{"compound": "Ag3Cu", "space_group": "P4/mmm", "method": "rev-vdW-DF2", "average DOS within approximately ±0.2 eV of the Fermi level [states/eV per atom]": 0.269, "Fermi velocity averaged over the Fermi surface [10⁵ m/s]": 11.65}
{"compound": "NiIr2", "space_group": "P-3m1", "method": "SCAN+rVV10", "average DOS within approximately ±0.2 eV of the Fermi level [states/eV per atom]": 1.034, "Fermi velocity averaged over the Fermi surface [10⁵ m/s]": 4.626}
{"compound": "PdSnBi2", "space_group": "Cmmm", "system": "constrained to the PdSnSb2 lattice", "method": "r2SCAN+SOC", "average DOS within approximately ±0.2 eV of the Fermi level [states/eV per atom]": 0.513}
{"compound": "C49-titanium disilicide", "system": "uniaxial strain ∥ [001]: +4.5%, transverse dimensions constant", "method": "WC", "average DOS within approximately ±0.2 eV of the Fermi level [states/eV per atom]": 0.293}
{"compound": "TiZrAg", "space_group": "I4mm", "method": "r2SCAN+SOC", "average DOS within approximately ±0.2 eV of the Fermi level [states/eV per atom]": 0.601, "Fermi velocity averaged over the Fermi surface [10⁵ m/s]": 3.528}
{"compound": "Ti2NbPd", "space_group": "Fm-3m", "method": "OFR2", "average DOS within approximately ±0.2 eV of the Fermi level [states/eV per atom]": 1.092, "Fermi velocity averaged over the Fermi surface [10⁵ m/s]": 2.700}
{"compound": "Ta5Pb", "space_group": "Cmmm", "method": "r2SCAN", "average DOS within approximately ±0.2 eV of the Fermi level [states/eV per atom]": 0.645}
{"compound": "MgRh2Al", "space_group": "P4/mmm", "method": "mBEEF", "average DOS within approximately ±0.2 eV of the Fermi level [states/eV per atom]": 0.269, "Fermi velocity averaged over the Fermi surface [10⁵ m/s]": 7.931}
{"compound": "K3NaN4Br2", "space_group": "Cm", "system": "on the lattice of K3NaN4Cl2", "method": "PBEsol", "average DOS within approximately ±0.2 eV of the Fermi level [states/eV per atom]": 0.500}
{"compound": "TaZnSi2", "space_group": "P4/mmm", "method": "MS1", "average DOS within approximately ±0.2 eV of the Fermi level [states/eV per atom]": 0.628}
{"compound": "TiIn", "space_group": "Pmma", "system": "on the lattice of TiAl", "method": "LDA", "average DOS within approximately ±0.2 eV of the Fermi level [states/eV per atom]": 0.991, "Fermi velocity averaged over the Fermi surface [10⁵ m/s]": 2.267}
{"compound": "IrPt2Al2", "space_group": "P-3m1", "system": "P = 20 GPa", "method": "r2SCAN", "average DOS within approximately ±0.2 eV of the Fermi level [states/eV per atom]": 0.204}